Computed values

| Formula | System | Method | Remark | Result |
|---|---|---|---|---|
| the gas-phase reaction Al(CH3CH(CH3)O)(C2H5)2 → Al(CH3CH(CH3)O)(C2H5)(CH2) + CH3 | - | rev-vdW-DF2//PBE0-D3(BJ) | not checked against measurements | reaction enthalpy at 298 K 341.5 kJ/mol |
| gas-phase ligand exchange MoCp2Cl2 + AlH3 → MoHCp2Cl + AlH2Cl | - | PBE0-D3(BJ)//ωB97X-D3(BJ) | not checked against measurements | reaction enthalpy at 298 K -120.4 kJ/mol |
| gas-phase reaction WCl4 + H2 → WHCl3 + HCl | - | CCSD(T)//PBE0-D3(BJ) | not checked against measurements | reaction enthalpy at 298 K 91.1 kJ/mol |
| gas-phase reaction HCHO → HCO + H | - | RPBE//PBE0-D3(BJ) | not checked against measurements | reaction enthalpy at 298 K 342.9 kJ/mol |
| the gas-phase abstraction RuCl4 + H → RuCl3 + HCl | - | PW6B95-D3(BJ)//ωB97X-D3(BJ) | the same calculation in ωB97M-V missed its lab check on transition metals' reaction enthalpies; a ground state's spin is unsure | reaction enthalpy at 298 K -183.5 kJ/mol |
| gas-phase reaction Al(N(CH3)2)Cl2 → AlHCl2 + CH3NCH2 | - | RPBE//PBE0-D3(BJ) | not checked against measurements | reaction enthalpy at 298 K 141.6 kJ/mol |
| gas-phase insertion Ru(CH3)Cp(CO)2 + SiH2 → Ru(SiH2CH3)Cp(CO)2 | - | r2SCAN-D4//ωB97X-D3(BJ) | the same calculation in ωB97M-V missed its lab check on transition metals' reaction enthalpies | reaction enthalpy at 298 K -371.6 kJ/mol |
| gas-phase reaction Ge(OMe)4 + H2S → Ge(OMe)3(SH) + MeOH | - | ωB97M(2)//PBE0-D3(BJ) | not checked against measurements | reaction enthalpy at 298 K -4.7 kJ/mol |
| gas-phase ligand exchange via proton transfer IrF6 + (CH3)3CNH2 → Ir((CH3)3CNH)F5 + HF | - | ωB97M-V//ωB97X-D3(BJ) | this method missed its lab check on transition metals' reaction enthalpies; spin-contaminated; strong spin-orbit coupling is left out | reaction enthalpy at 298 K -139.6 kJ/mol; Gibbs energy of reaction at 100 °C and 1 bar -135.7 kJ/mol; Gibbs energy of reaction at 200 °C and 1 bar -134.2 kJ/mol; Gibbs energy of reaction at 300 °C and 1 bar -132.8 kJ/mol; Gibbs energy of reaction at 400 °C and 1 bar -131.4 kJ/mol |
| gas-phase formation of Mo(NH2NH)Cl4 and HCl from MoCl5 and N2H4 by protonolysis | - | r2SCAN-D4//ωB97X-D3(BJ) | the same calculation in ωB97M-V missed its lab check on transition metals' reaction enthalpies | reaction enthalpy at 298 K -54.8 kJ/mol |
| the gas-phase reaction ZrMe4 + HF → ZrMe3F + CH4 | - | ωB97M(2)//PBE0-D3(BJ) | not checked against measurements | reaction enthalpy at 298 K -241.7 kJ/mol |
| homogeneous gas reaction in which MoOF4 and SiH(CH3)3 swap ligands to yield MoH(O)F3 and SiF(CH3)3 | - | r2SCAN-D4//ωB97X-D3(BJ) | not checked against measurements | reaction enthalpy at 298 K -26.5 kJ/mol |
| gas-phase reaction SiH3OH → SiHOH + H2 | - | rev-vdW-DF2//PBE0-D3(BJ) | not checked against measurements | reaction enthalpy at 298 K 168.0 kJ/mol |
| gas-phase reaction CF3CHCHC(CF3)O → CF3CHCHCO + CF3 | - | PBE0-D3(BJ) | not checked against measurements | reaction enthalpy at 298 K 301.3 kJ/mol; reaction entropy at 298 K and 1 bar 199 J/(mol K) |
| gas-phase reaction SbBr3 + HF → SbFBr2 + HBr | - | PBE0-D3(BJ) | not checked against measurements | reaction enthalpy at 298 K 35.2 kJ/mol; reaction entropy at 298 K and 1 bar 15 J/(mol K) |
| gas-phase reaction CH3CH(CH3)NCCHNC(CH3)CH3 → CH3C(CH3)NCHCN + CH3CHCH3 | - | ωB97M-V//PBE0-D3(BJ) | not checked against measurements | reaction enthalpy at 298 K 185.4 kJ/mol |
| the gas-phase reaction GeH3Br → GeH2 + HBr | - | ωB97M-V//PBE0-D3(BJ) | not checked against measurements | reaction enthalpy at 298 K 214.5 kJ/mol; Gibbs energy of reaction at 298 K and 1 bar 172 kJ/mol; Gibbs energy of reaction at 500 K and 1 bar 143 kJ/mol; Gibbs energy of reaction at 700 K and 1 bar 114 kJ/mol |
| gas-phase reaction TaO(OiPr)3 → Ta(O)H(OiPr)2 + Me2CO | - | PBE0-D3(BJ) | not checked against measurements | reaction enthalpy at 298 K 203.8 kJ/mol; reaction entropy at 298 K and 1 bar 200 J/(mol K) |
| the gas-phase reaction PH2(iBu) → PH3 + Me2C=CH2 | - | CCSD(T)//PBE0-D3(BJ) | not checked against measurements | reaction enthalpy at 298 K 76.9 kJ/mol |
| gas-phase reaction Ru(CH2CHCH2)2(cod) → RuH(CH2CHCH2)(cod) + CH2CCH2 | cod: 1,5-cyclooctadiene | rev-vdW-DF2//PBE0-D3(BJ) | not checked against measurements | reaction enthalpy at 298 K 218.5 kJ/mol |
| gas-phase reaction CH3CH(CH3)NCHCH3 → CH3CHNCHCH3 + CH3 | - | ωB97M(2)//PBE0-D3(BJ) | not checked against measurements | reaction enthalpy at 298 K 329.4 kJ/mol |
| gas-phase reaction GaBr3 + H2O → GaBr2(OH) + HBr | - | PBE0-D3(BJ) | not checked against measurements | reaction enthalpy at 298 K 67.0 kJ/mol; reaction entropy at 298 K and 1 bar 11 J/(mol K) |
| homogeneous gas reaction in which GeCl4 and SiH2I2 swap ligands to yield GeCl3I and SiH2ClI | - | PW6B95-D3(BJ)//ωB97X-D3(BJ) | not checked against measurements | reaction enthalpy at 298 K -22.4 kJ/mol |
| gas-phase reaction CH3N(CH3)CH2CHNCH3 → HN(CH3)2 + CH2CHNCH2 | - | ωB97M(2)//PBE0-D3(BJ) | not checked against measurements | reaction enthalpy at 298 K 86.5 kJ/mol |